Calculated properties

Q: What does rev-vdW-DF2//r²SCAN+rVV10 give for the reaction Hf* + 4 F* + 2 NMe3(g) → Hf vacancy + HfF4(NMe3)2(g) at a top Hf atom (originally bonded to 6 F; already out on the surface, 6.3 Å from its lattice site) on fluorinated monoclinic HfO2(-111), with 18.3 F per nm² (in a rebuilt form of the surface, 1.31 nm² cell) (remark: not checked against measurements; the surface has many rebuilt forms, and lower ones may exist; the surface is metastable, as it has a lower form)?
A: The overall reaction energy, normalized per atom removed is 0.08 eV.